Q: What does DFT-r2SCAN give for the Y vacancy on Al-terminated D019 Al3Y(10-11) (most stable bulk-truncated termination) (remark: this method missed its lab check on pure metals' adatoms; its lowest form is Al vacancy plus Al on Y's site; a lower path may exist; this ideal face wouldn't be stable in equilibrium)?
A: The barrier height for migration crosswise to [010] is 3.80 eV, the diffusion activation energy normal to [010], including the defect formation energy, for the stoichiometric crystal at 300 °C is 4.20 eV and the migration barrier across [010] relative to the lowest metastable state on the path is 3.39 eV.

Task: estimate the r2SCAN+rVV10 result for Zn-doped monoclinic HfO2 (P21/c) with Zn on 9.38% of cation sites and charge-compensating vacancies on 4.69% of O sites (zero external stress, random alloy modelled by one Hf29Zn3O61 SQS).
Answer: one third of the trace of the static dielectric tensor at fixed strain 16.9, lowest eigenvalue of the clamped static dielectric tensor 14.9, middle eigenvalue of the static dielectric tensor at fixed strain 17.7 and largest eigenvalue of the static dielectric tensor at fixed strain 18.0

Task: estimate the ωB97M-V/SMD//B3LYP-D4 result for Si–Ge hydrolysis (cluster: SiH(OH)2-GeH3, model for: SiGe, reagent and solvent: water) (in neat water with 3 additional explicit waters, associative route) (remark: this method missed its lab check; a lower path may exist; ωB97M-V's barriers for Ge and SiGe are far above those from measured etch rates).
Answer: gas-phase electronic contribution to the activation free energy at 25 °C 108.1 kJ/mol, continuum solvation contribution to the Gibbs energy of activation at 25 °C -63.9 kJ/mol, ZPE part of the Gibbs barrier (25 °C) -5.1 kJ/mol, thermal enthalpy term ΔH‡_therm of the Gibbs energy of activation at 25 °C 3.4 kJ/mol and entropy correction (-TΔS) to the Gibbs activation energy at 25 °C 31.9 kJ/mol

Task: estimate the PBEsol on r2SCAN+rVV10 geometries result for Ruddlesden-Popper Ba2HfO4 ((001) film at +2% biaxial strain, space group I4/mmm, the ideal Ruddlesden-Popper cell's axes a ≤ b) (remark: not checked against measurements; functionals give different space groups).
Answer: mean Born dynamical charge of barium in the a direction 2.52 e, mean Ba BEC along b 2.52 e, mean Ba Born charge Z* parallel to the c axis 3.03 e, mean Born dynamical charge of hafnium in the a direction 5.58 e, mean Hf BEC along b 5.58 e and mean Hf Born charge Z* parallel to the c axis 5.20 e

Task: estimate the HSE06 ΔSCF on r2SCAN+rVV10 geometries result for a C atom (bonded to 3 H and C; one of 2 alike) of intact adsorbed acetylacetone (enol) on bare GaAs (110) substrate (0.74 nm⁻² coverage) (remark: not checked against measurements).
Answer: ΔEB(C 1s) relative to C bound to 3 H and C (non-H neighbor at 1.49 Å) in the free Hacac molecule -0.75 eV

Task: estimate the transition-state theory on HSE06-D3(BJ)//r2SCAN+rVV10 result for HfCl4 adsorbed on a full inhibitor layer of trimethoxy(propyl)silane (bound by Si(nPr)(OMe)3 + H* → SiC5H13O2* + CH4O; 1.6 per nm²) on OH-terminated amorphous Ta2O5 (4.7 OH nm⁻²) (1.27 nm² surface unit cell, gas-phase pressure of 10 Pa) (remark: not checked against measurements; one patch of a glass that a learned potential made; the slab has a lower form; with estimated vibrations).
Answer: log10 θ_mol,eq (fractional, non-reactive) at 250 °C 0.0

Task: estimate the rev-vdW-DF2//r2SCAN+rVV10 result for the reaction [C4H9S]* + Hf(NMe2)4 → NMe2* + [C4H9S]Hf(NMe2)3 (Hf(NMe2)4 = tetrakis(dimethylamido)hafnium) at a full inhibitor layer of butanethiol (bound by BuSH → C4H9S* + ½ H2; 5.7 per nm²), less one molecule per cell, on clean ruthenium (0001) surface (surface cell area 1.57 nm²) (remark: not checked against measurements; from a constrained structure, not a true saddle).
Answer: saddle-point energy relative to the isolated reactants 4.40 eV and surface reaction barrier starting from the adsorbed state 5.00 eV

Q: What does a mean-field microkinetic model on RPBE//rev-vdW-DF2 (worse than guessing on published processes) give for thermal ALD of NiSi2 on Si-terminated NiSi2(111) from NiCl2, then SiH2Cl2 (doses: 10 Pa for 2 s then 100 Pa for 10 s, with 5 s purges) (remark: this model missed its lab check; growth from the precursor alone may be false; some by-products' volatility is assumed; saturation is unsure, as dense layers rebuild the surface; no growth of NiSi2; that may be false, as this functional puts deposition too far uphill; not yet steady)?
A: The net Ni GPC at 200 °C is 0.00 atoms/nm², the net Si GPC at 200 °C is 0.00 atoms/nm², the net Ni GPC at 300 °C is -0.0085 atoms/nm² and the net Si GPC at 300 °C is 0.00 atoms/nm².

Task: estimate the optB88-vdW//rev-vdW-DF2 result for H transfer from adsorbed SiH3N(CH3)2 to the Si/Ti-terminated C54-TiSi2(131) surface (unit cell with a < b < c) to give SiH2N(CH3)2* and H* (remark: not checked against measurements).
Answer: reaction energy relative to isolated adsorbed species, without coadsorbate interactions -0.63 eV

Q: What does r2SCAN-D4//PBE0-D3(BJ) give for the gas-phase reaction Rh(hfac)3 + H2 → RhH(hfac)2 + Hhfac (hfac: hexafluoroacetylacetonato) (remark: not checked against measurements)?
A: The ΔH_rxn at 298 K is 87.4 kJ/mol.

Q: What does r2SCAN on r2SCAN+rVV10 geometries give for a Pca2_1 ZrO2 (100) slab in vacuum (6 cation layers) (c as the polar axis, biaxial strain of -1.5%, no adsorbates) (remark: not checked against measurements)?
A: The surface energy γ (mean of both faces, relative to the equally strained crystal) is 1.5 J m⁻², the energy difference ΔE relative to the undeformed monoclinic (P21/c) bulk crystal is 473.7 meV per cation, the relative energy of the identically strained bulk counterpart (unstrained monoclinic P21/c bulk taken as zero) is 76.2 meV per cation and the absolute vacuum-level difference between the two surfaces is 0.00 eV.

Q: What does scalar-relativistic r2SCAN give for an isolated neutral K–As atom pair (lowest electronic state found, classical scattering, repulsive part of the potential, As projectile on a stationary K target, lab-frame energy) (remark: not checked against measurements)?
A: The cross-section for nuclear stopping at an energy of 292 eV is 511 eV Å², the cross-section for nuclear stopping at an energy of 875 eV is 897 eV Å², the cross-section for nuclear stopping at an energy of 2916 eV is 1450 eV Å² and the cross-section for nuclear stopping at an energy of 8749 eV is 2140 eV Å².